[LDA] hafnon (HfSiO₄), (110) surface, film 7.0 angstroms in thickness (remark: doubtful: it includes the strain energy of another functional's geometry): surface energy = 1.74 J/m²
[PBEsol] alpha-LiAlO₂(112̄0), film 7.1 angstroms in thickness (remark: doubtful: it includes the strain energy of another functional's geometry): surface energy = 2.20 J/m²
[PET-OMat-S (machine-learned potential)] Ge1 Si1 W1(001) (Cmcm, orthorhombic), film 11.5 angstroms in thickness: surface energy = 1.66 J/m²
[EAM (force field)] Co2 Mo1 Ta3(110) (Fmm2, orthorhombic), film 8.5 angstroms in thickness: surface energy = 2.25 J/m²
[MEAM (force field)] D0c Pt₃Al(101), film 4.5 angstroms in thickness (remark: doubtful): surface energy = 1.79 J/m²
[r2SCAN+rVV10] LaRhGe3 (I4mm), (100) surface, 4.4 Å film (remark: doubtful: it includes the strain energy of another functional's geometry): surface energy = 1.25 J/m²
[SevenNet-0 (machine-learned potential)] MnP-type NiSi (Pnma), (001) surface, 8.4 Å film: surface energy = 1.45 J/m²
[LDA] MgCd2C3N6 (C2/m), (010) surface, 10.3 Å film (remark: doubtful: it includes the strain energy of another functional's geometry): surface energy = 0.67 J/m²